Computed values

## isolated slab with 5 metal-atom layers built from bulk non-polar Pbcn ZrO2 in the (111) orientation, indexed on a 5.0 × 5.6 × 5.2 Å cell, with 2 × (O replaced by 2 F) on each face per 48 Å² cell
r²SCAN+rVV10 results
remark: not checked against measurements; the Pbcn crystal isn't quite a minimum
average bond distance of surface fluorine coordinated by 1 cation: 1.90 Å
average Bader charge q(F) at surface sites with 1 nearest-neighbour cation: -0.68 e
mean bond distance from surface F to its 2 nearest-neighbor cations: 2.14 Å
average Bader charge on surface F atoms bonded to 2 cations: -0.76 e
mean bond distance from surface O to its 2 nearest-neighbor cations: 1.99 Å
average Bader charge on surface O atoms bonded to 2 cations: -1.26 e

## substrate-free Hf0.5Zr0.5O2 film with a thickness of 8 cation layers, cut parallel to the (110) plane of the polar Pca21 crystal, polar axis c, Hf and Zr in alternate planes, with 2 × (O replaced by 2 F) on each face per 37 Å² cell
r²SCAN+rVV10 results
remark: not checked against measurements
average bond distance of surface fluorine coordinated by 1 cation: 1.89 Å
average Bader charge q(F) at surface sites with 1 nearest-neighbour cation: -0.66 e
mean bond distance from surface F to its 2 nearest-neighbor cations: 2.15 Å
average Bader charge on surface F atoms bonded to 2 cations: -0.76 e
mean bond distance from surface F to its 3 nearest-neighbor cations: 2.26 Å
average Bader charge on surface F atoms bonded to 3 cations: -0.78 e

## a free-standing (110) film of 8 cation layers cut from monoclinic (P21/c) HfO2, with 2 × (O replaced by 2 F) on each face per 38 Å² cell
r²SCAN+rVV10 results
remark: not checked against measurements
average bond distance of surface fluorine coordinated by 1 cation: 1.89 Å
average Bader charge q(F) at surface sites with 1 nearest-neighbour cation: -0.66 e
mean bond distance from surface F to its 2 nearest-neighbor cations: 2.12 Å
average Bader charge on surface F atoms bonded to 2 cations: -0.75 e
mean bond distance from surface F to its 3 nearest-neighbor cations: 2.23 Å
average Bader charge on surface F atoms bonded to 3 cations: -0.77 e